tetragonal ordered In$_{0.2}$Al$_{0.8}$Sb(100) (#119) (6.6 Å film) was studied in HSE06, where its calculated direct band gap equals 0.996 eV.
The (101) surface of MgZr4Rh5 (P4/mmm) (12.7 Å film) was studied in r2SCAN, where its γ$_{surf}$ equals 2.1 J/m².
A sheet of Cu2Sb2S5 (C2/m) (1 layer) was studied in r2SCAN+D3(BJ)-ATM+SOC, where its cleaving energy equals 0.3 J/m².
The (11-20) surface of Ni2In3 (P-3m1) (4.4 Å film) was studied in HSE06 (remark: doubtful: it includes the strain energy of another functional's geometry), where its γ$_{surf}$ equals 1.1 J/m².
Within GAM, monoclinic MnP$_2$Rb$_2$S$_6$(010) (#14) (12.2 Å film) (remark: doubtful: it includes the strain energy of another functional's geometry) is found to have a γ$_{surf}$ of 0.1 J/m².
Within rVV10, trigonal Hf$_2$NbS$_{10}$Zr$_2$ (#156) is found to have a DOS within ~0.4 eV of E$_F$ of 0.236 states/eV per atom.
tetragonal ordered In$_{0.6}$Ga$_{0.4}$P(100) (#119) (8.0 Å film) was studied in sX-LDA, where its calculated direct band gap equals 1.702 eV.
Ga8TeSe6S (P3m1) was studied in GW (G0W0@r2SCAN), where its calculated widest band gap in the vicinity of the Fermi level equals 1.655 eV and its calculated highest occupied to lowest unoccupied eigenvalue gap equals 1.655 eV.
Within optB88-vdW, a neutral Bi vacancy (site 1 of 3) in Bi2S3 (P-1) (30-atom cell, Bi-rich) (remark: doubtful: it includes the strain energy of another functional's geometry) is found to have an E$_f$ of 2.9 eV.
Within PBEsol+DMFT, the C$_\text{N}$ defect (site 4 of 4) in hexagonal N$_7$Nb$_3$Ta$_4$ (#187) (14.3% C) is found to have a largest lasting magnetic moment of any d shell in the paramagnetic regime of 0.055 Bohr magnetons and a maximum equal-time d-shell moment of 1.573 Bohr magnetons.
The Ge$_\text{In}$ defect (site 2 of 3) in tetragonal AgCa$_2$In$_8$ (#123) (1 in 32) was studied in r2SCAN, where its lattice constant a equals 4.781 angstrom, its cell parameter along the c axis equals 12.12 angstrom, its mean dopant-site bond length (CN = 12) equals 3.279 angstrom and its ΔV/V (per-atom volumes) equals -0.537 %.
Within PBEsol, Mo substituting for Al in AlSb (F-43m) (1 in 16) is found to have a calculated highest occupied to lowest unoccupied eigenvalue gap of 0.000 eV.
tetragonal IrRh$_5$Ti$_2$ (#139) was studied in LDA (remark: doubtful: it includes the strain energy of another functional's geometry), where its E$_{form}$ equals -0.7 eV/atom.
The Y$_\text{Pd}$ defect in pyrite-type PdSe$_2$ (1 in 8) was studied in r2SCAN+D3(BJ)-ATM+SOC, where its DOS within ~0.4 eV of E$_F$ equals 0.546 states/eV per atom.
Within r2SCAN+D3(BJ), monoclinic ordered GaTe$_{0.625}$Se$_{0.25}$S$_{0.125}$ (#6) is found to have a mass per unit volume of 5.142 g cm⁻³, an average nearest-neighbor distance of 2.488 angstrom, a lattice constant a of 6.787 angstrom, a cell length b of 3.940 angstrom, a cell parameter along the c axis of 16.74 angstrom and a ∠(a, c) of the conventional cell of 90.86 degrees.
The H$_\text{O}$ defect (site 7 of 8) in triclinic O$_8$P$_2$SrZr (#2) (1 in 32) was studied in r2SCAN+D3(BJ)-ATM, where its total spin magnetic moment of the cell equals 1 Bohr magnetons and its largest atomic spin magnetic moment equals 0.391 Bohr magnetons.